Relaxed structures from a DFT study of Al on Ti's site in a stack of amorphous ZrO2 between TiN(001) electrodes with 5.2 more O per nm²

They can include metastable forms and reference structures, such as a clean host or a free molecule. Learned potentials proposed many of the starting structures, and made any amorphous part.

A periodic cell (AlN65O116Ti64Zr52), relaxed in r2SCAN:
298
Lattice="10.79 0 0 0 10.79 0 -0.3467 -0.4592 28.3002" pbc="T T T"
Ti 5.039 5.851 0.027
Ti 2.499 7.523 0.048
Ti 6.69 8.276 0.031
N 10.396 0.417 0.096
N 7.931 2.072 0.112
N 1.29 2.942 0.136
N 9.612 4.557 0.15
N 2.93 5.456 0.113
N 7.105 6.232 0.143
N 0.451 7.151 0.097
N 8.766 8.722 0.135
N 6.257 10.378 0.112
N 3.768 1.263 0.218
N 5.452 3.747 0.151
N 4.586 7.891 0.243
Ti 4.186 9.935 0.164
N 2.131 9.528 0.257
N 10.007 2.496 2.146
N 3.353 3.347 2.149
N 8.349 0.013 2.158
Ti 10.426 0.407 2.166
N 1.692 0.847 2.185
Ti 3.739 1.282 2.235
N 5.855 1.673 2.165
Ti 7.955 2.094 2.197
Ti 1.267 2.898 2.206
Ti 5.457 3.75 2.225
N 7.523 4.158 2.178
Ti 9.597 4.581 2.184
N 0.866 5.008 2.151
Ti 2.916 5.401 2.225
N 5.021 5.819 2.182
Ti 7.13 6.226 2.236
N 9.179 6.656 2.163
Ti 0.428 7.103 2.191
N 2.515 7.485 2.182
N 6.692 8.312 2.184
Ti 8.798 8.744 2.188
N 0.038 9.154 2.227
N 4.191 9.975 2.235
Ti 6.296 10.397 2.238
Ti 4.604 7.878 2.261
Ti 2.063 9.582 2.261
Ti 8.351 0.016 4.319
N 10.419 0.432 4.305
N 3.772 1.262 4.343
Ti 5.857 1.677 4.305
N 7.929 2.088 4.301
Ti 10.004 2.505 4.303
N 1.284 2.925 4.329
Ti 3.352 3.345 4.318
N 5.437 3.751 4.318
Ti 7.524 4.161 4.328
N 9.59 4.58 4.312
Ti 0.863 5.005 4.311
N 2.937 5.411 4.33
Ti 5.016 5.826 4.313
N 7.103 6.238 4.333
Ti 9.184 6.656 4.302
N 0.45 7.073 4.333
Ti 2.511 7.484 4.333
Ti 6.696 8.314 4.293
N 8.758 8.728 4.316
Ti 4.192 9.972 4.309
N 6.271 10.389 4.326
Ti 1.69 0.845 4.368
N 4.609 7.899 4.354
Ti 0.036 9.145 4.371
N 2.113 9.563 4.369
N 8.336 0.018 6.441
Ti 10.422 0.451 6.427
Ti 7.931 2.087 6.394
N 10.002 2.502 6.434
Ti 1.279 2.936 6.44
Ti 5.42 3.751 6.402
Ti 2.928 5.426 6.442
Ti 7.122 6.245 6.434
Ti 8.721 8.715 6.431
Ti 6.231 10.376 6.434
N 1.707 0.849 6.492
Ti 3.789 1.242 6.455
N 5.854 1.682 6.452
N 3.356 3.339 6.472
N 7.511 4.156 6.459
Ti 9.6 4.58 6.465
N 0.87 4.996 6.489
N 5.023 5.821 6.456
N 9.161 6.656 6.454
Ti 0.404 7.044 6.484
N 2.525 7.49 6.487
Ti 4.651 7.913 6.462
N 6.685 8.31 6.466
N 0.044 9.143 6.483
Ti 2.168 9.563 6.462
N 4.197 9.971 6.462
N 9.608 4.539 8.438
N 10.389 0.452 8.45
N 3.803 1.276 8.502
N 7.941 2.084 8.483
N 5.414 3.76 8.48
N 2.929 5.425 8.499
N 7.112 6.182 8.507
N 0.414 7.03 8.525
N 4.609 7.865 8.454
N 8.761 8.767 8.461
N 6.255 10.425 8.456
N 1.262 2.951 8.586
Ti -0.027 9.155 8.634
N 2.162 9.572 8.637
Ti 8.32 0.061 8.67
Ti 1.711 0.853 8.676
Ti 3.389 3.355 8.723
Ti 7.541 4.102 8.651
Ti 2.565 7.474 8.702
Ti 5.809 1.733 8.78
Ti 9.992 2.496 8.832
Al 0.811 5.037 8.796
Ti 5.019 5.791 8.751
Ti 9.056 6.692 9.022
Ti 6.717 8.302 9.053
Ti 4.409 9.92 9.107
O 7.79 7.65 10.45
O 5.624 8.992 10.438
O 8.125 0.088 10.485
O 1.515 0.855 10.499
O 7.62 3.899 10.499
O 2.671 7.677 10.545
O 0.009 9.279 10.465
O 5.896 1.927 10.595
O 3.299 3.262 10.573
O 0.937 4.867 10.577
O 5.141 5.867 10.562
O 9.312 5.901 10.641
O 10.003 2.516 10.658
O 3.864 10.512 10.847
Zr 2.011 9.629 11.141
Zr 1.329 2.914 11.291
Zr 7.888 1.99 11.642
Zr 7.284 5.675 11.554
Zr 9.133 9.465 11.873
Zr 3.887 6.694 12.11
Zr 10.627 5.733 12.209
Zr 4.613 2.767 12.252
Zr 5.417 9.912 12.33
O 10.123 7.726 12.445
O 9.234 0.575 12.547
O 7.291 9.066 12.524
O 6.202 4.065 12.608
O 2.577 1.978 12.697
O 3.743 8.663 12.714
O 6.003 6.72 12.828
O 6.152 1.018 12.857
O 3.672 4.698 12.913
O 1.787 6.703 12.861
O 1.064 9.955 12.862
O 0.855 4.062 12.989
O 8.703 5.266 13.024
O 8.342 2.611 13.541
O 4.009 0.017 13.935
O 9.236 9.308 14.143
Zr 2.039 0.651 14.174
Zr 0.389 8.268 14.153
O 4.702 2.798 14.28
Zr 2.083 5.245 14.343
O 3.943 6.635 14.273
Zr 5.352 5.006 14.423
Zr 7.382 8.037 14.427
O 5.793 9.193 14.424
O 0.098 6.148 14.473
Zr 9.104 0.879 14.56
O 0.256 1.474 14.634
Zr 8.376 4.226 14.923
O 7.095 6.068 14.985
Zr 3.828 8.723 14.951
Zr 5.4 1.059 15.118
O 1.945 9.447 15.132
O 7.332 0.77 15.72
O 6.63 3.787 15.794
O 2.42 1.511 15.975
O 9.254 2.614 15.996
O 1.039 4.205 16.011
O 2.123 6.68 15.953
O -0.179 8.116 16.063
O 4.284 4.921 16.254
O 9.734 0.038 16.451
O 9.145 5.408 16.475
O 7.35 8.211 16.54
O 4.516 10.297 16.459
Zr 0.532 2.334 16.617
O 4.591 7.735 16.582
Zr 0.239 6.147 16.696
O 4.829 1.997 16.817
Zr 3.395 6.352 17.546
Zr 8.384 1.049 17.625
Zr 5.473 3.701 17.639
Zr 0.046 9.447 17.601
O 1.097 0.438 17.797
Zr 8.048 6.592 17.764
Zr 5.672 9.043 17.785
Zr 3.281 0.985 17.891
O 9.962 7.429 18.244
O 9.957 2.24 18.43
O 1.425 5.925 18.41
O 6.932 -0.141 18.466
O 1.887 2.65 18.488
O 7.213 2.659 18.454
O 1.79 8.744 18.496
O 6.584 5.414 18.569
O 4.019 4.809 18.734
O 4.446 10.287 19.015
O 9.637 10.355 19.034
O 4.426 7.62 19.052
O 7.135 7.972 19.118
O 4.438 2.244 19.191
O 9.224 5.281 19.195
Zr 0.41 1.212 19.703
O 2.355 0.411 19.939
Zr 2.911 3.67 20.006
Zr 8.17 3.738 19.973
Zr 0.058 6.526 19.973
Zr 3.029 9.06 20.025
Zr 5.932 0.912 20.164
Zr 5.889 6.69 20.434
Zr 8.206 9.373 20.503
O 8.005 0.707 20.757
O 10.004 8.219 20.758
O 6.441 2.749 20.98
O 1.648 7.652 21.015
O 6.213 9.761 20.995
O 1.288 2.578 21.097
O 1.733 5.102 21.091
O 9.513 2.888 21.233
O 7.224 5.108 21.239
O 4.548 5.328 21.365
O 0.209 0.245 21.597
O 10.024 5.59 21.646
O 7.284 7.586 21.616
O 4.364 7.838 21.603
O 3.685 2.949 21.693
O 4.663 0.655 21.82
Zr 2.637 1.111 21.991
O 2.723 9.787 21.99
Zr 2.874 6.351 22.342
Zr 0.494 8.949 22.333
Zr 5.568 3.791 22.435
Zr 0.292 4.042 22.405
Zr 9.044 1.144 22.499
O 8.9 9.749 22.455
Zr 5.009 9.569 22.664
Zr 8.26 6.215 22.762
O 7.727 2.395 23.496
O 9.988 7.644 23.559
O 1.922 7.759 23.578
O 10.399 2.506 23.684
O 6.698 5.11 23.741
O 2.122 1.812 23.841
O 1.47 5.144 23.791
O 9.53 4.949 24.049
O 3.976 5.694 23.991
O 6.614 9.937 23.975
O 1.044 10.093 24.029
O 4.878 2.87 24.065
O 7.522 7.405 24.305
O 3.95 -0.213 24.374
O 9.424 0.295 24.426
O 4.65 8.228 24.399
Zr 8.602 9.187 24.486
Zr 8.625 3.326 24.94
Zr 5.703 6.53 24.928
Zr 0.46 1.059 24.971
Zr 2.452 9.027 25.064
Zr 3.794 1.751 25.165
Zr -0.248 6.43 25.279
Zr 2.72 5.163 25.581
Zr 5.645 9.805 25.786
O 9.959 8.274 26.025
O 1.987 7.095 26.211
O 2.009 1.139 26.328
O 9.816 2.177 26.3
O 0.691 4.773 26.323
O 7.753 10.08 26.332
O 5.323 1.008 26.415
O 3.164 3.35 26.364
O 7.227 3.638 26.353
O 4.617 5.61 26.447
O 8.961 5.905 26.407
O 6.174 7.881 26.495
O 0.838 9.94 26.526
O 3.757 9.406 26.619
Ti -0.242 8.807 27.767
Ti 1.436 0.329 27.967
Ti 7.155 3.687 28.118
Ti 7.973 10.315 28.129
Ti 9.68 2.064 28.165
Ti 0.526 4.54 28.168
Ti 8.826 6.205 28.176
Ti 5.494 1.24 28.29
Ti 2.979 2.893 28.268

A periodic cell (AlN65O116Ti64Zr52), relaxed in r2SCAN:
298
Lattice="10.79 0 0 0 10.79 0 -0.3467 -0.4592 28.3002" pbc="T T T"
Ti 5.066 5.86 0.038
Ti 2.53 7.541 0.045
Ti 6.707 8.289 0.033
N 10.42 0.431 0.092
N 7.955 2.082 0.111
N 1.307 2.948 0.13
N 5.477 3.756 0.143
N 9.634 4.563 0.141
N 2.955 5.473 0.097
N 7.129 6.242 0.134
N 0.47 7.167 0.084
N 8.792 8.737 0.129
N 6.276 10.39 0.108
N 3.784 1.276 0.208
N 4.61 7.906 0.237
Ti 4.203 9.954 0.167
N 2.154 9.545 0.259
N 10.035 2.509 2.15
N 3.378 3.359 2.143
N 0.894 5.02 2.128
N 9.206 6.67 2.15
N 8.377 0.029 2.157
Ti 10.449 0.426 2.167
N 1.718 0.86 2.19
Ti 3.771 1.292 2.233
N 5.883 1.686 2.159
Ti 7.98 2.105 2.198
Ti 1.294 2.909 2.194
Ti 5.485 3.757 2.219
N 7.551 4.169 2.168
Ti 9.624 4.59 2.179
Ti 2.943 5.417 2.202
N 5.048 5.833 2.174
Ti 7.159 6.238 2.223
Ti 0.454 7.119 2.177
N 2.543 7.499 2.174
N 6.719 8.328 2.178
Ti 8.824 8.76 2.191
N 0.065 9.169 2.221
N 4.218 9.99 2.233
Ti 6.327 10.416 2.233
Ti 4.63 7.899 2.257
Ti 2.087 9.593 2.26
Ti 8.387 0.033 4.325
N 10.453 0.446 4.306
N 3.804 1.277 4.348
Ti 5.889 1.699 4.3
N 7.964 2.107 4.309
Ti 10.043 2.519 4.323
N 1.318 2.935 4.331
Ti 3.38 3.356 4.301
N 5.47 3.764 4.316
Ti 7.557 4.179 4.311
N 9.622 4.596 4.307
Ti 0.898 5.013 4.273
N 2.972 5.422 4.319
Ti 5.049 5.833 4.294
N 7.134 6.252 4.309
Ti 9.21 6.673 4.287
N 0.482 7.089 4.315
Ti 2.551 7.492 4.32
N 4.641 7.914 4.347
Ti 6.721 8.327 4.285
N 8.789 8.744 4.311
Ti 4.219 9.992 4.308
N 6.303 10.408 4.321
Ti 1.724 0.859 4.366
Ti 0.07 9.168 4.37
N 2.147 9.577 4.365
N 8.378 0.041 6.449
Ti 10.463 0.455 6.423
N 5.895 1.708 6.448
Ti 7.956 2.124 6.401
Ti 5.451 3.76 6.407
N 7.551 4.174 6.441
N 0.91 5.008 6.376
N 5.058 5.833 6.411
Ti 7.148 6.245 6.402
Ti 4.689 7.93 6.443
Ti 8.754 8.728 6.413
Ti 6.274 10.415 6.43
N 1.75 0.853 6.488
Ti 3.832 1.251 6.468
N 10.048 2.524 6.475
Ti 1.334 2.974 6.471
N 3.393 3.347 6.479
Ti 9.66 4.619 6.458
Ti 2.949 5.426 6.478
N 9.196 6.676 6.451
Ti 0.462 7.04 6.465
N 2.572 7.496 6.471
N 6.715 8.334 6.459
N 0.077 9.155 6.483
Ti 2.2 9.568 6.454
N 4.235 9.986 6.466
N 9.622 4.593 8.446
N 7.086 6.208 8.402
N 6.312 10.497 8.43
N 10.446 0.455 8.461
N 3.864 1.266 8.524
N 7.988 2.136 8.544
N 5.456 3.761 8.473
N 3.069 5.443 8.46
N 0.523 7.108 8.45
N 4.647 7.898 8.459
N 8.748 8.77 8.486
N 1.345 2.844 8.569
Ti 0.035 9.163 8.634
N 2.183 9.56 8.637
Ti 8.358 0.068 8.671
Ti 1.748 0.823 8.713
Ti 10.105 2.508 8.688
Ti 3.379 3.366 8.75
Ti 7.578 4.161 8.721
Ti 2.614 7.456 8.653
Ti 5.882 1.78 8.831
Ti 5.06 5.782 8.769
Ti 8.925 6.813 8.985
Ti 6.69 8.313 8.966
Ti 4.447 9.976 9.077
Al 0.333 5.42 9.321
O 7.71 7.372 10.429
O 5.792 9.12 10.362
O 8.294 0.127 10.503
O 1.529 0.807 10.546
O 7.653 4.201 10.527
O 9.92 6.221 10.455
O 2.589 7.595 10.537
O 0.021 9.183 10.498
O 6.096 2.002 10.646
O 10.067 2.61 10.613
O 3.37 3.161 10.608
O 5.04 5.745 10.55
O 1.153 4.813 10.729
O 3.874 10.408 10.843
Zr 2.028 9.549 11.186
Zr 8.2 2.097 11.435
Zr 1.417 2.847 11.362
Zr 7.022 5.866 11.831
Zr 9.316 9.603 11.99
Zr 3.707 6.614 12.096
Zr 4.678 2.59 12.294
Zr 10.626 5.702 12.299
O 5.609 7.3 12.318
Zr 5.377 9.624 12.31
O 9.427 0.758 12.529
O 5.976 4.277 12.63
O 7.431 9.159 12.561
O 9.872 7.677 12.737
O 3.468 8.651 12.714
O 2.636 1.869 12.753
O 8.795 5.029 12.803
O 5.81 0.835 12.879
O 0.916 9.867 12.879
O 3.494 4.614 13.041
O 1.66 6.697 13.023
O 0.818 3.968 13.069
O 8.091 2.589 13.469
O 3.858 -0.137 14.083
Zr 1.952 0.556 14.219
O 7.076 6.228 14.162
Zr 0.415 8.157 14.228
O 9.262 9.571 14.238
O 4.812 2.747 14.316
O 4.007 6.637 14.254
O 5.779 9.148 14.443
Zr 9.067 0.992 14.534
Zr 5.198 4.93 14.488
Zr 1.99 5.085 14.453
O -0.043 5.963 14.548
Zr 7.555 8.239 14.497
O 0.24 1.536 14.621
Zr 8.376 4.296 14.765
Zr 3.77 8.671 14.974
Zr 5.356 0.9 15.082
O 1.848 9.406 15.229
O 7.309 0.719 15.728
O 6.601 4.163 15.843
O 9.208 2.757 15.868
O 1.98 6.691 15.925
O 2.357 1.464 16.013
O 0.957 4.16 16.129
O 10.444 8.072 16.06
O 4.004 4.81 16.214
O 8.909 5.585 16.354
O 9.793 0.215 16.463
O 7.269 8.088 16.549
O 4.484 10.229 16.512
Zr 0.442 2.233 16.64
O 4.504 7.659 16.61
Zr 0.104 6.069 16.711
O 4.839 1.967 16.784
Zr 5.433 3.665 17.633
Zr 3.272 6.308 17.551
Zr 0.017 9.44 17.584
Zr 8.305 0.973 17.652
Zr 5.58 8.971 17.824
O 1.068 0.425 17.87
Zr 3.252 0.977 17.91
Zr 8.027 6.565 17.895
O 9.932 7.414 18.281
O 9.883 2.199 18.416
O 7.183 2.639 18.397
O 1.374 5.91 18.408
O 6.845 -0.19 18.46
O 1.714 8.725 18.522
O 1.851 2.635 18.551
O 4.006 4.794 18.724
O 6.569 5.352 18.678
O 4.39 10.251 19.047
O 9.517 10.259 18.951
O 9.263 5.207 19.113
O 4.35 7.574 19.078
O 7.062 7.956 19.141
O 4.426 2.226 19.172
Zr 0.392 1.277 19.752
Zr 8.158 3.692 19.941
O 2.332 0.413 19.982
Zr 2.927 3.651 20.045
Zr 0.063 6.513 19.991
Zr 2.976 9.04 20.049
Zr 5.898 0.86 20.175
Zr 5.84 6.623 20.461
Zr 8.175 9.328 20.513
O 7.98 0.66 20.723
O 9.967 8.182 20.778
O 6.44 2.709 20.93
O 1.613 7.634 21.037
O 6.189 9.722 21.014
O 9.544 2.806 21.149
O 1.746 5.094 21.095
O 1.313 2.574 21.152
O 7.259 5.043 21.264
O 4.557 5.27 21.4
O 0.147 0.222 21.569
O 10.009 5.539 21.621
O 7.25 7.53 21.613
O 4.335 7.798 21.627
O 3.721 2.904 21.697
O 4.671 0.63 21.846
Zr 2.656 1.087 22.025
O 2.713 9.765 22.003
Zr 0.302 4.032 22.43
Zr 2.868 6.335 22.38
Zr 0.46 8.925 22.352
Zr 9.024 1.116 22.473
Zr 5.63 3.723 22.454
O 8.871 9.722 22.46
Zr 4.994 9.533 22.686
Zr 8.262 6.194 22.77
O 7.692 2.429 23.422
O 9.981 7.62 23.556
O 1.904 7.754 23.595
O 10.367 2.487 23.651
O 2.103 1.827 23.848
O 1.475 5.124 23.788
O 6.705 5.093 23.759
O 9.537 4.931 24.049
O 3.968 5.7 24.016
O 6.603 9.934 23.981
O 1.014 10.096 24.016
O 4.881 2.845 24.073
O 7.517 7.403 24.293
O 3.921 -0.216 24.364
O 9.389 0.307 24.408
O 4.648 8.224 24.412
Zr 8.591 9.179 24.502
Zr 8.598 3.315 24.914
Zr 5.704 6.526 24.94
Zr 0.441 1.061 24.961
Zr 2.429 9.034 25.084
Zr 3.784 1.742 25.185
Zr -0.249 6.422 25.303
Zr 2.729 5.158 25.616
Zr 5.647 9.806 25.795
O 9.961 8.277 26.017
O 2.006 7.108 26.22
O 1.992 1.126 26.308
O 9.815 2.186 26.279
O 7.239 3.631 26.347
O 0.705 4.784 26.324
O 7.762 10.086 26.33
O 5.334 1.01 26.408
O 3.171 3.338 26.372
O 8.958 5.91 26.404
O 4.634 5.605 26.452
O 6.19 7.886 26.491
O 0.849 9.921 26.52
O 3.76 9.419 26.617
Ti -0.231 8.802 27.773
Ti 1.447 0.331 27.963
Ti 9.699 2.076 28.149
Ti 7.178 3.697 28.121
Ti 7.999 10.323 28.129
Ti 0.544 4.549 28.189
Ti 8.841 6.219 28.182
Ti 5.518 1.253 28.287
Ti 3.01 2.902 28.297
